CdI2 on HfSSe by HSE06 with r²SCAN's spin-orbit shift => theoretical band gap of HfSSe 1.41 eV, theoretical band gap of CdI₂ 3.12 eV
PtSeS/PtSe₂ bilayer by HSE06 with r²SCAN's spin-orbit shift => theoretical band gap of PtSe₂ 1.74 eV, theoretical band gap of PtSeS 2.11 eV
PtSeS/MoS₂ bilayer by HSE06 with r²SCAN's spin-orbit shift => theoretical band gap of MoS₂ 2.07 eV, theoretical band gap of PtSeS 2.11 eV
PtSSe/PdSe₂ bilayer by HSE06 with r²SCAN's spin-orbit shift => theoretical band gap of PdSe₂ 2.25 eV, theoretical band gap of PtSSe 2.11 eV
HfNBr/SnS bilayer by HSE06 with r²SCAN's spin-orbit shift => theoretical band gap of SnS 2.13 eV, theoretical band gap of HfNBr 2.97 eV
CdBr₂/antimonene bilayer by HSE06 with r²SCAN's spin-orbit shift => theoretical band gap of antimonene 1.47 eV, theoretical band gap of CdBr₂ 4.38 eV
Mg(OH)2 on Bi2Se3 by HSE06 with r²SCAN's spin-orbit shift (remark: unreliable, as it has next to no gap) => theoretical band gap of Bi₂Se₃ 0.915 eV, theoretical band gap of Mg(OH)₂ 4.69 eV
MoSi₂N₄/GaGeTe bilayer by HSE06 with r²SCAN's spin-orbit shift => theoretical band gap of GaGeTe 1.58 eV, theoretical band gap of MoSi₂N₄ 2.40 eV
MgCl₂/MoTe₂ bilayer by HSE06 with r²SCAN's spin-orbit shift => theoretical band gap of MoTe₂ 1.37 eV, theoretical band gap of MgCl₂ 7.44 eV
CdBr2 on HfSe2 by HSE06 with r²SCAN's spin-orbit shift => theoretical band gap of HfSe₂ 1.13 eV, theoretical band gap of CdBr₂ 4.38 eV
BN/HfS₂ bilayer by HSE06 with r²SCAN's spin-orbit shift => theoretical band gap of HfS₂ 2.01 eV, theoretical band gap of BN 5.65 eV
HfSeS/PtSTe bilayer by HSE06 with r²SCAN's spin-orbit shift => theoretical band gap of PtSTe 1.23 eV, theoretical band gap of HfSeS 1.41 eV